First-principles data

Fe2Mn (Cmcm); LDA; E_f: -0.1 eV per atom
Zr3SSe3Te2 (P3m1), ε_biax = +2.4% in the (0001) plane, all other strains zero; MS-B86bl; DOS near E_F (about ±0.2 eV): 0.150 states/eV per atom